Computed values

According to HSE06, palladium substituting for gallium in wurtzite GaN [P63mc] (charge +1, spin 1, about C3v symmetry, nucleus: Ga with 4 N at 1.93 to 1.98 Å, 3.18 Å from the atom with the most spin, mean of 3 alike) (remark: the isotropic part lacks core polarization) has a gallium-69 hyperfine parameter along the principal axis of weakest coupling of -17.5 MHz, a gallium-69 hyperfine parameter along the principal axis of second-strongest coupling of -18.8 MHz and a ⁶⁹Ga principal hyperfine coupling constant (largest in magnitude) of -19.2 MHz.

At the r2SCAN level, the recoil ejection of B from the surface of free monolayer of h-BN (kick 25° from the outward normal at a random open azimuth to the B atom, which has 3 B-N bonds to the surface and is outermost, 4.06 nm² cell at 0 K) (remark: not checked against measurements) shows an energy to remove a neutral B atom to infinity without relaxation of 16.90 eV.

At the BEEF-vdW on rescaled rev-vdW-DF2 geometries level, indiffusion of atomic boron at the silicon/titanium-terminated Ti5Si3(0001) surface (θ_B = 2.1 atoms/nm², lowest surface minimum → lowest subsurface minimum ≤ 2.15 Å deep) (remark: not checked against measurements) shows a zero-point-exclusive overall barrier height of 0.28 eV.

According to HSE06 ΔSCF on r2SCAN+rVV10 geometries, a surface O atom (bonded to H and Ga, and to Al of the adsorbate; 0.1 Å below the adsorbate-free surface's top heavy atom; one of 2 alike) beside the adsorbed product of the step O-H* + AlCl3 → O-AlCl2* + HCl on (010) β-Ga2O3 hydroxylated to 5.8 bridging and 5.8 terminal OH/nm² (adsorbed at an areal density of 0.73/nm²) (remark: its lab check passed, but had no case like this; the product may have lower forms) has an O 1s binding energy (referenced to the vacuum level of the adsorbate-free surface, calibrated to one measured line) of 537.62 eV and a binding energy offset of the oxygen 1s photoemission peak from the substrate's own peak of 1.86 eV.